First-principles data

Within DD-PBE0, the O-site N dopant in low-density a-InGaZnO₄ (5.24 g/cc) (at an O site originally bonded to Ga at 1.91 Å, Zn at 1.95 Å, In at 2.17 Å) (remark: a learned potential made the glass; not checked against measurements, and a related check on crystals missed; one site in one model) is found to have a trap depth Ec − Et (+1/-1) of 1.99 eV and a trap level Et − Ev (+1/-1) of 1.93 eV.